Q: What does r²SCAN give for solute B at the Σ11 (332) [1-10] symmetric tilt boundary of a bcc Mo bicrystal (interstitial site, solute coverage 4.3 atoms/nm²)?
A: The d$_{min}$(B-Mo) is 2.14 Å, the net atomic charge of the B solute from Bader analysis is -0.91 e and the grain boundary expansion relative to the clean boundary, measured along the boundary normal is 0.32 Å.